* L12 Pt3Sn in Pm-3m, Cd substituting for Pt, 1 in 24: r²SCAN+SOC D(E) averaged from about 0.4 eV below to about 0.4 eV above EF 0.300 states/eV per atom
* CaAu₂In in Fm-3m, gallium substitutional on gold, 1 in 16: r²SCAN+SOC D(E) averaged from about 0.4 eV below to about 0.4 eV above EF 0.362 states/eV per atom
* Pt2CuAl in P4/mmm, Ge substituting for Pt, 1 in 16: PBEsol D(E) averaged from about 0.4 eV below to about 0.4 eV above EF 0.281 states/eV per atom
* Pt₇In in Fm-3m: r2SCAN D(E) averaged from about 0.4 eV below to about 0.4 eV above EF 1.104 states/eV per atom
* Ca5Zn3 in Fmmm: AM05 D(E) averaged from about 0.4 eV below to about 0.4 eV above EF 0.901 states/eV per atom
* Ta₄V₂Si₅ in C2/c, germanium substitutional on silicon (next to 3 Si, 5 Ta and 2 V), 1 in 20: LDA D(E) averaged from about 0.4 eV below to about 0.4 eV above EF 0.552 states/eV per atom
* LaAg₈Cu₄ in C2/m: r²SCAN+SOC D(E) averaged from about 0.4 eV below to about 0.4 eV above EF 0.343 states/eV per atom
* Fe3PtNi4 in I4/mmm, Ga substituting for Pt, 1 in 4: r2SCAN D(E) averaged from about 0.4 eV below to about 0.4 eV above EF 0.616 states/eV per atom, spin polarization P close to the Fermi level -55.14 %, total spin magnetic moment of the cell 48.14 Bohr magnetons, maximum local spin moment 3.105 Bohr magnetons
* Ba3Ga2 in P4/mbm, neutral Kr interstitial, 30-atom cell: r²SCAN+SOC D(E) averaged from about 0.4 eV below to about 0.4 eV above EF 1.017 states/eV per atom
* Sr₂IrNiO₆ in I4/m, lutetium substitutional on strontium, 1 in 8: PBEsol D(E) averaged from about 0.4 eV below to about 0.4 eV above EF 0.578 states/eV per atom, spin polarization P close to the Fermi level -12.58 %, total spin magnetic moment of the cell 17.02 Bohr magnetons, maximum local spin moment 1.575 Bohr magnetons
* Zr3Co4Ge4 in C2/m, Zn substituting for Co, 1 in 12: LDA D(E) averaged from about 0.4 eV below to about 0.4 eV above EF 0.692 states/eV per atom
* BaRuP in P4/nmm: rVV10 D(E) averaged from about 0.4 eV below to about 0.4 eV above EF 0.620 states/eV per atom
* Nb₄AlGeC₂ in P-6m2, bismuth substitutional on germanium, 25% Bi: OFR2 D(E) averaged from about 0.4 eV below to about 0.4 eV above EF 0.444 states/eV per atom
* Zr₆RuS in P-1: HSE06 D(E) averaged from about 0.4 eV below to about 0.4 eV above EF 0.496 states/eV per atom
* SnPt₄Se₁₀ in P-3m1: HSE06+D3(BJ) D(E) averaged from about 0.4 eV below to about 0.4 eV above EF 0.133 states/eV per atom
* Sc₃Si₅ in P1, neutral vacant scandium site (10-fold site), 32-atom cell: SCAN+rVV10 D(E) averaged from about 0.4 eV below to about 0.4 eV above EF 0.333 states/eV per atom